Calculations on the dissociation of adsorbed CH3CH2I into adsorbed CH3CHI and H on Ir(111) with 1.9 preadsorbed Cp ligands per nm² (in-plane cell area 1.61 nm²) with harmonic transition-state theory on optB88-vdW//rev-vdW-DF2 (remark: the same calculation in rev-vdW-DF2 missed its lab check on clean surfaces' barriers; the layer has a lower arrangement that the search missed; further bonds break past the saddle) yield a log₁₀ of the forward rate constant kf (s⁻¹) at 200 °C of 1.1, a log₁₀ of the forward rate constant kf (s⁻¹) at 300 °C of 3.0, a log₁₀ of the forward rate constant kf (s⁻¹) at 400 °C of 4.3 and a base-10 logarithm of the per-site reverse rate constant in s⁻¹ at 300 °C and unit coverages of 2.4.
Calculations on the elementary step HCHO* ⟶ CH2* + O* on a Ru(0001) surface precovered with 4-isopropyltoluene at 0.6 nm⁻² (1.59 nm² cell, cymene: p-cymene) with harmonic transition-state theory on optB88-vdW//rev-vdW-DF2 (remark: the same calculation in rev-vdW-DF2 missed its lab check on clean surfaces' barriers) yield a log₁₀ of the forward rate constant kf (s⁻¹) at 200 °C of 4.2, a log₁₀ of the forward rate constant kf (s⁻¹) at 300 °C of 5.8, a log₁₀ of the forward rate constant kf (s⁻¹) at 400 °C of 7.0 and a base-10 logarithm of the per-site reverse rate constant in s⁻¹ at 300 °C and unit coverages of -4.1.
With harmonic transition-state theory on optB88-vdW//rev-vdW-DF2, we obtain for the reaction Al(CH3)3* → Al(CH3)2* + CH3* on Mo(110) precovered with 4.5 N(CH3)2 per nm² (1.12 nm² cell) (remark: the same calculation in rev-vdW-DF2 missed its lab check on clean surfaces' barriers; the layer rearranges into a higher form than its reference, and a lower one may exist; the barrier may be far too high, as the top wasn't joined to the reactant; no saddle, as the path falls straight to the products; may be too fast, as any rise to the separated fragments isn't counted) a log₁₀ of the forward rate constant kf (s⁻¹) at 200 °C of -7.5, a log₁₀ of the forward rate constant kf (s⁻¹) at 300 °C of -4.7, a log₁₀ of the forward rate constant kf (s⁻¹) at 400 °C of -2.7 and a log10 of the reactive sticking probability at 300 °C, assuming no blocking by the layer of -16.2.
With harmonic transition-state theory on RPBE//rev-vdW-DF2, we obtain for the reaction CoCp2* + O* → Co(Cp)* + cyclo[CH(O)CHCHCHCH]* on Co(0001) (remark: only an estimate, as no saddle converged) a log10 of the forward rate constant in site⁻¹ s⁻¹ at 200 °C and unit coverages of -4.8, a log10 of the forward rate constant in site⁻¹ s⁻¹ at 300 °C and unit coverages of -1.8, a log10 of the forward rate constant in site⁻¹ s⁻¹ at 400 °C and unit coverages of 0.3 and a base-10 logarithm of the per-site reverse rate constant in s⁻¹ at 300 °C and unit coverages of 2.2.
With harmonic transition-state theory on optB88-vdW//rev-vdW-DF2, we obtain for the reaction Ta(Cp)* + H* → Ta* + CpH* on N-terminated ε-TaN(10-11) (remark: the same calculation in rev-vdW-DF2 missed its lab check on barriers; only an estimate, as no saddle converged) a log10 of the forward rate constant in site⁻¹ s⁻¹ at 200 °C and unit coverages of -30.3, a log10 of the forward rate constant in site⁻¹ s⁻¹ at 300 °C and unit coverages of -22.5, a log10 of the forward rate constant in site⁻¹ s⁻¹ at 400 °C and unit coverages of -17.1 and a base-10 logarithm of the per-site reverse rate constant in s⁻¹ at 300 °C and unit coverages of -3.9.
With harmonic transition-state theory on r2SCAN+rVV10//rev-vdW-DF2, we obtain for the CC(O)CHC(CF2)O* → CCCHC(CF2)O* + O* step on the (101) face of Al/Cu-terminated θ-CuAl2 (remark: the same calculation in rev-vdW-DF2 missed its lab check on barriers) a log₁₀ of the forward rate constant kf (s⁻¹) at 200 °C of 2.2, a log₁₀ of the forward rate constant kf (s⁻¹) at 300 °C of 4.3, a log₁₀ of the forward rate constant kf (s⁻¹) at 400 °C of 5.7 and a base-10 logarithm of the per-site reverse rate constant in s⁻¹ at 300 °C and unit coverages of -3.8.
Calculations on the decomposition of the AlF adsorbate to Al and F adatoms on rhodium (100) with harmonic transition-state theory on rev-vdW-DF2 (remark: this method missed its lab check on barriers) yield a log₁₀ of the forward rate constant kf (s⁻¹) at 200 °C of -9.2, a log₁₀ of the forward rate constant kf (s⁻¹) at 300 °C of -5.4, a log₁₀ of the forward rate constant kf (s⁻¹) at 400 °C of -2.7, a base-10 logarithm of the per-site reverse rate constant in s⁻¹ at 300 °C and unit coverages of 9.4 and a log10 of the reactive uptake coefficient per gas-surface collision at T = 300 °C of 0.0.
Calculations on decomposition of surface-bound cyclo[CH(SiI2)CHCHCHCH] to surface cyclopentadienyl and surface SiI2 on CoSi2(110) terminated by both Co and Si with harmonic transition-state theory on RPBE//rev-vdW-DF2 (remark: further bonds break past the saddle) yield a log₁₀ of the forward rate constant kf (s⁻¹) at 200 °C of 5.9, a log₁₀ of the forward rate constant kf (s⁻¹) at 300 °C of 7.1 and a log₁₀ of the forward rate constant kf (s⁻¹) at 400 °C of 8.0.
Calculations on the reaction AlCpI2* → AlCpI* + I* on Al-terminated Ni2Al3(10-11) with harmonic transition-state theory on optB88-vdW//rev-vdW-DF2 (remark: the same calculation in rev-vdW-DF2 missed its lab check on barriers; an adsorbate's ring lies on the surface, and has nearly left its metal) yield a log₁₀ of the forward rate constant kf (s⁻¹) at 200 °C of 12.1, a log₁₀ of the forward rate constant kf (s⁻¹) at 300 °C of 12.2 and a log₁₀ of the forward rate constant kf (s⁻¹) at 400 °C of 12.3.
With harmonic transition-state theory on optB88-vdW//rev-vdW-DF2, we obtain for the reaction AlH(CH3)2* → AlH(CH3)* + CH3* on Al/Sc-terminated Al3Sc(111) precovered with 2.5 Me-amd per nm² (2.03 nm² cell, Me-amd: N,N'-dimethylacetamidinate) (remark: the same calculation in rev-vdW-DF2 missed its lab check on clean surfaces' barriers; the barrier may be too high, as the path starts above the reactants' lowest state; the surface itself rearranges; the layer rearranges into a higher form than its reference, and a lower one may exist) a log₁₀ of the forward rate constant kf (s⁻¹) at 200 °C of 4.2, a log₁₀ of the forward rate constant kf (s⁻¹) at 300 °C of 5.5, a log₁₀ of the forward rate constant kf (s⁻¹) at 400 °C of 6.5, a base-10 logarithm of the per-site reverse rate constant in s⁻¹ at 300 °C and unit coverages of 7.1 and a log10 of the reactive sticking probability at 300 °C, assuming no blocking by the layer of 0.0.
Calculations on the reaction Ti(N(CH3)2)4* → Ti(CH3NCH2)(N(CH3)2)3* + H* on Si-terminated C54-TiSi2(111) precovered with 5.5 I per nm² (1.82 nm² cell) with harmonic transition-state theory on r2SCAN+rVV10//rev-vdW-DF2 (remark: the same calculation in rev-vdW-DF2 missed its lab check on clean surfaces' barriers; the barrier may be too high, as the path starts above the reactants' lowest state; may be too fast, as any rise to the separated fragments isn't counted) yield a log₁₀ of the forward rate constant kf (s⁻¹) at 200 °C of 5.1, a log₁₀ of the forward rate constant kf (s⁻¹) at 300 °C of 6.3 and a log₁₀ of the forward rate constant kf (s⁻¹) at 400 °C of 7.2.
With harmonic transition-state theory on rev-vdW-DF2, we obtain for the reaction MoH2Cp2* + H* → MoHCp2* + H2* on Si-terminated tetragonal MoSi2(112) precovered with 7.3 H per nm² (in-plane cell area 1.65 nm²) (remark: this method missed its lab check on clean surfaces' barriers; the surface itself rearranges; may be too fast, as any rise to the separated fragments isn't counted) a log10 of the forward rate constant in site⁻¹ s⁻¹ at 200 °C and unit coverages of 1.9, a log10 of the forward rate constant in site⁻¹ s⁻¹ at 300 °C and unit coverages of 3.8 and a log10 of the forward rate constant in site⁻¹ s⁻¹ at 400 °C and unit coverages of 5.1.
With harmonic transition-state theory on rev-vdW-DF2, we obtain for the SiI2N(CH3)2* → N(CH3)2* + SiI2* step on the Si-terminated ZrSi2(021) slab (bulk axes ordered c < a < b) (remark: this method missed its lab check on barriers; the barrier may be too low, as DFT didn't follow the whole path) a log₁₀ of the forward rate constant kf (s⁻¹) at 200 °C of 9.2, a log₁₀ of the forward rate constant kf (s⁻¹) at 300 °C of 9.9, a log₁₀ of the forward rate constant kf (s⁻¹) at 400 °C of 10.3 and a base-10 logarithm of the per-site reverse rate constant in s⁻¹ at 300 °C and unit coverages of 4.8.
With harmonic transition-state theory on optB88-vdW//rev-vdW-DF2, we obtain for the reaction (EtCp)* → cyclo[C(CHCH3)CHCHCHCH]* + H* on Ni/Si-terminated NiSi(010) (axes b < a < c) (remark: the same calculation in rev-vdW-DF2 missed its lab check on barriers) a log₁₀ of the forward rate constant kf (s⁻¹) at 200 °C of 7.3, a log₁₀ of the forward rate constant kf (s⁻¹) at 300 °C of 8.4, a log₁₀ of the forward rate constant kf (s⁻¹) at 400 °C of 9.2 and a base-10 logarithm of the per-site reverse rate constant in s⁻¹ at 300 °C and unit coverages of 3.6.
Calculations on the reaction Hhfac* → hfac* + H* on Al/Cu-terminated η2-CuAl(001) (axes b < c < a) (Hhfac: hexafluoroacetylacetone (enol), hfac: hexafluoroacetylacetonate) with harmonic transition-state theory on r2SCAN+rVV10//rev-vdW-DF2 (remark: the same calculation in rev-vdW-DF2 missed its lab check on barriers; the surface itself rearranges) yield a log₁₀ of the forward rate constant kf (s⁻¹) at 200 °C of 6.5, a log₁₀ of the forward rate constant kf (s⁻¹) at 300 °C of 7.7, a log₁₀ of the forward rate constant kf (s⁻¹) at 400 °C of 8.5, a base-10 logarithm of the per-site reverse rate constant in s⁻¹ at 300 °C and unit coverages of 4.7 and a log10 of the reactive uptake coefficient per gas-surface collision at T = 300 °C of 0.0.
Calculations on the reaction HfNI* → HfI* + N* on Hf/N-terminated HfN(100) with harmonic transition-state theory on RPBE//rev-vdW-DF2 yield a log₁₀ of the forward rate constant kf (s⁻¹) at 200 °C of -26.1, a log₁₀ of the forward rate constant kf (s⁻¹) at 300 °C of -19.4, a log₁₀ of the forward rate constant kf (s⁻¹) at 400 °C of -14.7 and a base-10 logarithm of the per-site reverse rate constant in s⁻¹ at 300 °C and unit coverages of 5.5.
With harmonic transition-state theory on optB88-vdW//rev-vdW-DF2, we obtain for the decomposition of adsorbed CH3C(CH2)(CH3)N to adsorbed CH3C(CH2)CH3 and adsorbed N on silicon-terminated Mo3Si(110) with 14.8 preadsorbed silicon atoms per square nanometer (in-plane cell area 1.35 nm²) (remark: the same calculation in rev-vdW-DF2 missed its lab check on clean surfaces' barriers; the surface itself rearranges; an adsorbed state may be short-lived; the layer has a lower arrangement that the search missed; the layer rearranges into a lower form than its reference; the barrier may be too low, as DFT didn't follow the whole path) a log₁₀ of the forward rate constant kf (s⁻¹) at 200 °C of 5.2, a log₁₀ of the forward rate constant kf (s⁻¹) at 300 °C of 6.9 and a log₁₀ of the forward rate constant kf (s⁻¹) at 400 °C of 8.0.
Calculations on the reaction Mo(Cp)* → Mo* + (Cp)* on Si-terminated Mo5Si3(110) with harmonic transition-state theory on RPBE//rev-vdW-DF2 (remark: the saddle has no imaginary mode on a rigid slab; a much lower path may exist) yield a log₁₀ of the forward rate constant kf (s⁻¹) at 200 °C of -23.3, a log₁₀ of the forward rate constant kf (s⁻¹) at 300 °C of -17.2, a log₁₀ of the forward rate constant kf (s⁻¹) at 400 °C of -12.9 and a base-10 logarithm of the per-site reverse rate constant in s⁻¹ at 300 °C and unit coverages of 6.7.
Calculations on the reaction acac* → CH3C(O)CHC(CH2)O* + H* on Al/Ru-terminated RuAl(110) (acac: acetylacetonate) with harmonic transition-state theory on rev-vdW-DF2 (remark: this method missed its lab check on barriers) yield a log₁₀ of the forward rate constant kf (s⁻¹) at 200 °C of 8.9, a log₁₀ of the forward rate constant kf (s⁻¹) at 300 °C of 9.6, a log₁₀ of the forward rate constant kf (s⁻¹) at 400 °C of 10.1 and a base-10 logarithm of the per-site reverse rate constant in s⁻¹ at 300 °C and unit coverages of 7.2.
Calculations on the reaction Al(Me-amd)I* → AlI* + Me-amd* on Al-terminated NiAl(100) (Me-amd: N,N'-dimethylacetamidinate) with harmonic transition-state theory on optB88-vdW//rev-vdW-DF2 (remark: the same calculation in rev-vdW-DF2 missed its lab check on barriers) yield a log₁₀ of the forward rate constant kf (s⁻¹) at 200 °C of 6.2, a log₁₀ of the forward rate constant kf (s⁻¹) at 300 °C of 7.6 and a log₁₀ of the forward rate constant kf (s⁻¹) at 400 °C of 8.5.
With harmonic transition-state theory on r2SCAN+rVV10//rev-vdW-DF2, we obtain for the reaction SiH2* → SiH* + H* on Pt(111) (remark: the same calculation in rev-vdW-DF2 missed its lab check on barriers; the saddle is mainly another motion than the bond's breaking) a log₁₀ of the forward rate constant kf (s⁻¹) at 200 °C of 12.8, a log₁₀ of the forward rate constant kf (s⁻¹) at 300 °C of 12.7, a log₁₀ of the forward rate constant kf (s⁻¹) at 400 °C of 12.7 and a base-10 logarithm of the per-site reverse rate constant in s⁻¹ at 300 °C and unit coverages of 3.2.
Calculations on Ni(CH2CHCH2)2* → Ni(CH2CHCH2)(CH2CHCH)* + H* on the Ni-terminated δ-Ni2Si(100) surface (b < a < c setting) with 4.8 I/nm² preadsorbed (in-plane cell area 1.05 nm²) with harmonic transition-state theory on RPBE//rev-vdW-DF2 (remark: close to its periodic image, so may depend on the cell's size; may be too fast, as any rise to the separated fragments isn't counted; the reactant is unbound in this method, so this means little) yield a log₁₀ of the forward rate constant kf (s⁻¹) at 200 °C of 1.3, a log₁₀ of the forward rate constant kf (s⁻¹) at 300 °C of 3.2 and a log₁₀ of the forward rate constant kf (s⁻¹) at 400 °C of 4.6.
Calculations on the reaction Al(CH3)2Cl* → Al(CH3)2* + Cl* on Al/Co-terminated CoAl(110) precovered with 6.6 CH3 per nm² (0.91 nm² cell) with harmonic transition-state theory on r2SCAN+rVV10//rev-vdW-DF2 (remark: the same calculation in rev-vdW-DF2 missed its lab check on clean surfaces' barriers; the layer rearranges into a higher form than its reference, and a lower one may exist; an adsorbed state may be short-lived; the barrier may be too high, as the path starts above the reactants' lowest state; the saddle has no imaginary mode on a rigid slab; the slab's lower magnetic state isn't used) yield a log₁₀ of the forward rate constant kf (s⁻¹) at 200 °C of 2.6, a log₁₀ of the forward rate constant kf (s⁻¹) at 300 °C of 4.4, a log₁₀ of the forward rate constant kf (s⁻¹) at 400 °C of 5.6 and a base-10 logarithm of the per-site reverse rate constant in s⁻¹ at 300 °C and unit coverages of 6.6.
With harmonic transition-state theory on r2SCAN+rVV10//rev-vdW-DF2, we obtain for Mo(PF3)3_ads → Mo(PF3)2_ads + PF3_ads on Mo2N(001) (β phase, Mo/N surface termination) (remark: the same calculation in rev-vdW-DF2 missed its lab check on barriers; an earlier saddle may be higher; further bonds break past the saddle) a log₁₀ of the forward rate constant kf (s⁻¹) at 200 °C of 9.2, a log₁₀ of the forward rate constant kf (s⁻¹) at 300 °C of 9.7, a log₁₀ of the forward rate constant kf (s⁻¹) at 400 °C of 10.1 and a base-10 logarithm of the per-site reverse rate constant in s⁻¹ at 300 °C and unit coverages of 8.4.
Calculations on bromine transfer from adsorbed SiBrI2 to the Si-terminated HfSi(210) surface (b < c < a setting) to form adsorbed SiI2 with harmonic transition-state theory on rev-vdW-DF2 (remark: this method missed its lab check on barriers; the saddle is mainly another motion than the bond's breaking; further bonds break past the saddle) yield a log₁₀ of the forward rate constant kf (s⁻¹) at 200 °C of 12.0, a log₁₀ of the forward rate constant kf (s⁻¹) at 300 °C of 12.1, a log₁₀ of the forward rate constant kf (s⁻¹) at 400 °C of 12.1 and a base-10 logarithm of the per-site reverse rate constant in s⁻¹ at 300 °C and unit coverages of 7.7.